DFT results

Calculations on Zn2PtY3 in P-3m1, trigonal with HSE06 yield a calculated energy gap of 0.0 eV. With PBEsol+D3(BJ), we obtain for Ga2TeSSe in Cc, monoclinic a formation energy of -0.5 eV per atom. Calculations on sodium hexasulfide in Imm2, orthorhombic with r²SCAN yield a density of electronic states g(E) within roughly 0.2 eV on either side of the Fermi level of 0.158 states/eV per atom and a ⟨vF⟩ of 5.570 10⁵ m/s. With r²SCAN, we obtain for Ni2PtFeB2 in Fmm2, orthorhombic a density of electronic states g(E) within roughly 0.4 eV on either side of the Fermi level of 0.637 states/eV per atom, a spin polarization near the Fermi level of -29.30 %, a frequency of the highest optical mode at Γ in the computed cell of 547.5 cm-1 and a highest spin magnetic moment among all atomic sites of 2.672 μB. Calculations on SnPt2Se6 in P-3m1 (+0.5% biaxial strain in the (0001) plane) with r²SCAN+D3(BJ)+SOC yield a density of electronic states g(E) within roughly 0.2 eV on either side of the Fermi level of 0.092 states/eV per atom, a total energy per atom referenced to zero strain of 0.592 meV/atom and a mean in-plane stress (negative in compression) of 0.788 GPa. With HSE06, we obtain for SnMgCs2Cl6 in Fm-3m, cubic a calculated energy gap of 3.9 eV. With PBEsol, we obtain for zinc sulfate in I-4, tetragonal a crystallographic density Dx of 2.979 g cm⁻³, a mean nearest-neighbour (NN) spacing of 1.563 angstrom, a lattice constant a of 4.903 angstrom, a lattice parameter c of 7.488 angstrom and an avg. NN distance at the Zn site (4 neighbors) of 1.940 angstrom. Measurements on ZnSO4 (zinkosite, Pnma) find a density of 3.883 g/cm³ (298 K). With LDA, we obtain for VHf2N3 in Immm, orthorhombic a magnetic moment of 0.0 μ_B/atom. Calculations on Sc6TeO12 in R-3 with SOGGA yield a volume of 11 A^3/atom. With PET-OMAD-S (machine-learned potential), we obtain for delafossite silver indium oxide an incompressibility of 120 GPa. With r²SCAN, we obtain for Os2Se5 in C2/m, monoclinic an average distance from the Se site to its first coordination shell of 2.476 angstrom. Calculations on Mn2SiMoC4 in P3m1, trigonal with r²SCAN yield a lowest optical phonon frequency at Γ (imaginary shown as negative) of 79.85 cm-1. Calculations on NiSc3 in Immm, orthorhombic with HSE06 yield a density of electronic states g(E) within roughly 0.4 eV on either side of the Fermi level of 0.752 states/eV per atom. Calculations on molybdenum diarsenide in C2/m, monoclinic (at 10 GPa) with r²SCAN yield a Debye temperature (elastic) of 476.0 K. With HSE06, we obtain for Ag4HfMg in Cmmm, orthorhombic (at 3 GPa) a density of electronic states g(E) within roughly 0.2 eV on either side of the Fermi level of 0.323 states/eV per atom. Calculations on La2NiSi in R3m with PBEsol yield an incompressibility of 55 GPa.